Simulation summary

Calculations on the reaction Si-O + CH3OH → Si-OCH3 + H-O of one molecule with one Si-O bond in amorphous SiOCN with 11% H (modelled as Si40O40N18C10H14) (at one 1.68 Å bond picked for a low product, with the attacked Si bonded to 2 O, 1 N and 1 C, and the leaving O to 2 Si at an angle of 153° to the bond) with transition-state theory on r2SCAN+rVV10 (remark: not checked against measurements; the glass is a bond-switching model; no tunnelling or back reaction) yield a common logarithm of the preexponential factor A in s⁻¹ (T = 25 °C, zero-point contribution included) of 12.3, a decadic logarithm of the rate coefficient in s⁻¹ for a molecule in the site neighbouring the bond at 400 °C of 0.9, a base-10 logarithm of the per-bond reaction rate in s⁻¹ under equilibrium with the gas phase (p = 1 bar, T = 400 °C) of -1.1, a common logarithm of the preexponential factor A in s⁻¹ (T = 400 °C, zero-point contribution included) of 11.8, a decadic logarithm of the rate coefficient in s⁻¹ for a molecule in the site neighbouring the bond at 900 °C of 5.4 and a base-10 logarithm of the per-bond reaction rate in s⁻¹ under equilibrium with the gas phase (p = 1 bar, T = 900 °C) of 1.4. Calculations on the reaction As-Se + H2 → As-H + H-Se of one molecule with one As-Se bond in amorphous As2Se3 (at one 2.45 Å bond picked as typical, with the attacked As bonded to 3 Se, and the leaving Se to 2 As at an angle of 85° to the bond) with transition-state theory on r2SCAN+rVV10 (remark: not checked against measurements; a learned potential made the glass; no tunnelling or back reaction) yield a common logarithm of the preexponential factor A in s⁻¹ (T = 25 °C, zero-point contribution included) of 13.5, a decadic logarithm of the rate coefficient in s⁻¹ for a molecule in the site neighbouring the bond at 400 °C of 5.2, a base-10 logarithm of the per-bond reaction rate in s⁻¹ under equilibrium with the gas phase (p = 1 bar, T = 400 °C) of -5.0, a common logarithm of the preexponential factor A in s⁻¹ (T = 400 °C, zero-point contribution included) of 12.9, a decadic logarithm of the rate coefficient in s⁻¹ for a molecule in the site neighbouring the bond at 900 °C of 8.2 and a base-10 logarithm of the per-bond reaction rate in s⁻¹ under equilibrium with the gas phase (p = 1 bar, T = 900 °C) of 0.0. With transition-state theory on r2SCAN+rVV10, we obtain for the reaction Si-O + CH3OH → Si-OCH3 + H-O of one molecule with one Si-O bond in a-SiO2 (1 OH per 6 Si, Si36O75H6 supercell) (attack on the Si of an SiO4 unit at one 1.63 Å bond chosen for a low saddle point, leaving O shared by 2 Si with a bridging angle of 138°) (remark: not checked against measurements; the glass is a bond-switching model; no tunnelling or back reaction) a common logarithm of the preexponential factor A in s⁻¹ (T = 25 °C, zero-point contribution included) of 14.8, a decadic logarithm of the rate coefficient in s⁻¹ for a molecule in the site neighbouring the bond at 400 °C of 8.1, a base-10 logarithm of the per-bond reaction rate in s⁻¹ under equilibrium with the gas phase (p = 1 bar, T = 400 °C) of 3.6, a common logarithm of the preexponential factor A in s⁻¹ (T = 400 °C, zero-point contribution included) of 13.8, a decadic logarithm of the rate coefficient in s⁻¹ for a molecule in the site neighbouring the bond at 900 °C of 10.2 and a base-10 logarithm of the per-bond reaction rate in s⁻¹ under equilibrium with the gas phase (p = 1 bar, T = 900 °C) of 4.1. With transition-state theory on r2SCAN+rVV10, we obtain for the reaction Si-Si + CH3OH → Si-OCH3 + H-Si of one molecule with one Si-Si bond in amorphous SiC:H dielectric whose H atomic fraction is 42% (represented by Si40C44H60) (representative site, bond length 2.47 Å, first shell of attacked Si: 3 C + 1 Si, first shell of leaving Si: 3 C + 1 Si at 101°, 110°, 119° to the bond) (remark: not checked against measurements; the glass is a bond-switching model; no tunnelling or back reaction) a common logarithm of the preexponential factor A in s⁻¹ (T = 900 °C, zero-point contribution included) of 13.1.